Calculated properties

crystal & space group & case & method & remark & result \\
\hline
Ca-doped rock-salt BaO (1 Ca replacing Ba in 16 formula units) & - & fully relaxed, R3m, pseudocubic setting, a ≤ b ≤ c & LDA & the same calculation in r2SCAN+rVV10 missed its lab check; the cell is polar, so this may be a frozen ferroelectric's response & frequency of the soft mode polarized along a 96 1/cm; frequency of the soft mode polarized along b 96 1/cm; ω$_{soft}$ (E ∥ c) 96 1/cm; Δε$_{soft}$/ε$_{ion}$ along a 0.34; soft-mode share of the b-axis lattice permittivity 0.34; relative contribution of the soft mode to the lattice dielectric constant along c 0.34 \\
reaction Rh(EtCp)(chd)* → Rh(EtCp)* + chd* on Rh(111) precovered with 5.7 NH per nm² & - & 1.57 nm² cell, chd: 1,3-cyclohexadiene & harmonic transition-state theory on rev-vdW-DF2 & this method missed its lab check on clean surfaces' barriers; the path may rise further; a lower path may have been missed; only an estimate, as no saddle converged; may be too fast, as any rise to the separated fragments isn't counted & decadic logarithm of the forward rate coefficient in s⁻¹ at 200 °C -4.1; decadic logarithm of the forward rate coefficient in s⁻¹ at 300 °C -1.1; decadic logarithm of the forward rate coefficient in s⁻¹ at 400 °C 1.0; decadic logarithm of the reactive sticking coefficient at 300 °C in the absence of blocking by the layer -10.8 \\
amorphous W$_{2}$N with one added Al atom & - & inserted into the largest voids, then relaxed, average over sites & r2SCAN & not checked against measurements; a learned potential made the glass; the glass settled further at some sites; an estimate, as the glass settled further at some sites & dissolution energy relative to bulk Al -0.02 eV \\
TaB$_{2}$ & P6/mmm & Pd incorporated on the B sublattice & PBEsol on r2SCAN geometries & not checked against measurements & heat of solution of palladium (references: bulk Pd and bulk B) 2.02 eV \\
(101)-oriented α-cristobalite SiO$_{2}$ with 4.9 × 10¹⁴ surface NH$_{2}$ groups/cm² & - & O atom (in C4H10AlO; bonded to C and Al; accepting an H bond from N) of the adsorbed product of the step N-H* + AlMe2(OiPr) → N-AlMe(OiPr)* + CH4, areal coverage of 0.61 per square nanometer & r2SCAN+rVV10 & one of several forms of this termination; the surface is metastable, as it has a lower form; the product may have lower forms & length of the O–C bond 1.42 Å; length of the O–Al bond 1.74 Å; d(H···A) of the H-bond accepted from N 1.88 Å; height h above the top non-H atom of the adsorbate-free slab 1.5 Å \\
Pd at the coincidence interface of Mo(110) with β-Si3N4(0001) & - & one solute atom per 1.05 nm², matched at 15:2 surface cells, rotated by 19.5°, Si3N4 strained by 3.6% and 1.5% & PBEsol & the same calculation in r2SCAN missed its lab check; an idealized interface, with no sites tried inside the Si3N4; the fracture surfaces are metastable & Δ(2γ_int) per solute atom in the Rice-Wang model, solute on the Mo fracture surface (negative = embrittling) 0.48 eV \\
clean, unpassivated diamond(100) (2 × 1) with non-buckled dimers & - & etch step CF4(g) → CF3 (on 1 C) + F (on 1 C) (CF4 breaking its C-F bond), 1.01 nm² surface cell & r2SCAN+rVV10 & r2SCAN+rVV10's magnetism here may be an artefact & fluorine–carbon separation in the transition state for the bond that breaks 1.86 Å; lower bound on the wavenumber of the unstable (imaginary) mode at the TS 704 1/cm \\
a-HfO$_{2}$ with 6.7 surface OH sites per nm² & - & band of the symmetric Si-C stretch of CH3 bonded to Si (one mode per cell) at the reacting site after the step O-H* + SiMe3(NMe2) → O-SiMe3* + HNMe2, cell area 1.2 nm² & r2SCAN+rVV10 & such values missed their lab check in r2SCAN+rVV10; one small patch, and a learned potential made the glass; the product may have lower forms & vibrational frequency in the harmonic approximation 624 1/cm; harmonic freq. (deuterated, H → D) 546 1/cm \\
H-covered 4H-SiC(000$\bar{1}$) face (H:C = 1:1 in the top layer) after 1.0 H per nm² are replaced by F & - & 0.98 nm² surface cell & RPBE//r2SCAN+rVV10 & on the hexagonally stacked one of this polytype's two terraces; r2SCAN+rVV10 missed its lab check on level shifts & change in vacuum level on surface modification, aligned to the potential in the slab interior 0.40 eV \\
vapor-phase oxidative addition (OA) step Pt(CH$_{3}$)$_{2}$(CO)$_{2}$ + SiH$_{2}$Cl$_{2}$ → Pt(SiH$_{2}$Cl)(CH$_{3}$)$_{2}$Cl(CO)$_{2}$ & - & - & transition-state theory with Eckart tunneling on PBE0-D3(BJ)//ωB97X-D3(BJ) & the same calculation in ωB97M-V missed its lab check on rates; part of the path wasn't followed, so the barrier may be higher; may be far slower at low pressure & log₁₀ of the second-order rate constant (cm³ molecule⁻¹ s⁻¹) in the infinite-pressure limit at 100 °C -37.2; log₁₀ of the second-order rate constant (cm³ molecule⁻¹ s⁻¹) in the infinite-pressure limit at 200 °C -32.6; log₁₀ of the second-order rate constant (cm³ molecule⁻¹ s⁻¹) in the infinite-pressure limit at 300 °C -29.5; log₁₀ of the second-order rate constant (cm³ molecule⁻¹ s⁻¹) in the infinite-pressure limit at 400 °C -27.4 \\
wurtzite AlN & P63mc & Mg on Al's site next to Mg on Al's site, charge 0, spin 1, about Cs symmetry, nucleus: N with 3 Al at 1.91 Å and 1 Mg at 2.29 Å, 3.2 Å from the atom with the most spin & r2SCAN on HSE06 geometries & - & ¹⁴N nuclear quadrupole coupling constant 4.26 MHz; local spin population from Voronoi analysis 0.564 electrons \\
non-crystalline In–Ga–Zn oxide with [In]:[Ga]:[Zn] = 2:3:1 & - & Zn atom (neighbours O at 1.92, 1.95, 2.15 and 2.44 Å; H at 1.65 Å; nearest metal In at 3.03 Å; 1.65 Å from the defect) at interstitial H (charge -1; as H on metal; nearest metals Zn at 1.6 Å, Ga at 1.7 Å, Ga at 3.2 Å, Ga at 3.5 Å and Zn at 3.6 Å) & r2SCAN & not checked against measurements; a learned potential made the glass; usually not the lowest form at this charge; without the cell's charged background, about 0.2 eV higher per unit of positive charge; with the core hole its sign may differ & initial-state chemical shift of the Zn 1s binding energy from its mean in the defect-free film 0.07 eV; change in the atom's initial-state Zn 1s binding energy on introducing the defect -0.14 eV \\